First-principles data

Mo((CH3)3CN)2Cl2/purge/Zn(C2H5)2/purge sequence for thermal ALD of Mo on Mo(110), doses: 10 Pa for 2 s then 100 Pa for 10 s, with 5 s purges / a mean-field microkinetic model on rev-vdW-DF2 (worse than guessing on published processes) (remark: this model missed its lab check; the model has no sink for the precursor's carbon, so any that stays limits growth; no growth of Mo, with solid C favoured; that may be false, as this functional puts deposition too far uphill) / net areal density of Mo atoms added per cycle at 200 °C 0.00 atoms/nm² / net areal density of Mo atoms added per cycle at 300 °C 0.00 atoms/nm² / net areal density of Mo atoms added per cycle at 400 °C 0.00 atoms/nm²